Simulation summary

MoNb₆TaC₄ (space group P3m1), neutral point defect Nb_Mo, 48-atom host supercell
functional: r2SCAN+SOC
density of states within about 0.4 eV of the Fermi energy: 0.388 states/eV per atom

Cd5S3SeTe (space group Imm2), (100) surface, 4.3 Å film
functional: DFT (r2SCAN)
γ_surf: 0.32 J/m^2

ordered Cs₁.₅Rb₀.₅Te (space group P-4m2), point defect Sb_Te, 1 of 8 replaced
functional: DFT (r2SCAN)
unit-cell parameter a: 6.278 angstrom
length of lattice vector c: 8.917 angstrom
average distance from the dopant site to its 8 nearest neighbors: 3.892 angstrom
volume change per atom: 0.756 %

Ta5VCN5 (space group P3m1), W substituting for V, 1 in 4
functional: MACE-MPA-0 (machine-learned potential)
substitution energy E_sub: 1.16 eV

GaNiTa(110) (space group I4mm), 12.1 Å slab
functional: DFT (PBEsol)
workfunction: 4.41 eV

Ga5AlN3Sb3 (space group Cm), (010) surface, 11.1 Å film
functional: r2SCAN+D3(BJ)+SOC
remark: doubtful: it includes the strain energy of another functional's geometry
γ_surf: 0.50 J/m^2

ZnAlAsSe (space group R3m), (11-20) surface, 8.0 Å film
functional: HSE12s
calculated lowest direct band-gap energy E_dir: 2.900 eV

LiO₂Cl, free-standing 2D crystal
functional: DFT (r2SCAN)
ionisation energy: 5.46 eV

ordered Ga₀.₅Al₁.₅BAs₃ (space group P3m1), point defect Se_As (site 3 of 6), 1 of 24 replaced
functional: rev-vdW-DF2
remark: doubtful: it includes the strain energy of another functional's geometry
substitution energy E_sub: 0.02 eV

GaAu₂Y₃Mg₃ (space group P-62m), neutral point defect Gaᵢ, relative to the pure elements, supercell of 27 atoms
functional: rev-vdW-DF2
remark: doubtful: it includes the strain energy of another functional's geometry
formation enthalpy: 1.19 eV

ordered Sn₀.₅Ge₀.₅Se₀.₁₂₅Te₀.₈₇₅ (space group P1), neutral point defect Se_Ge (site 1 of 4), relative to the pure elements, supercell of 32 atoms
functional: MACE-MPA-0 (machine-learned potential)
formation enthalpy: 0.80 eV

Ni₅Pd₂Co₇ (space group P3m1)
functional: EAM (force field)
elastic stiffness c44: 51.99 GPa
Poisson's ratio (Voigt–Reuss–Hill average): 0.339

GaY₄N₃ (space group P6₃/mmc)
functional: mBEEF
density of states within about 0.4 eV of the Fermi energy: 0.226 states/eV per atom

HfSeTe(110) (space group F-43m), 11.0 Å slab
functional: HISS
remark: doubtful: it includes the strain energy of another functional's geometry
γ_surf: 0.43 J/m^2

MgCoAs (space group Pnma), (010) surface, 7.9 Å film
functional: HISS
remark: doubtful
electron affinity χ: 4.23 eV

ordered AlP₀.₅Sb₀.₅ (space group Pmn2₁)
functional: HSE12
calculated bandgap energy: 1.33 eV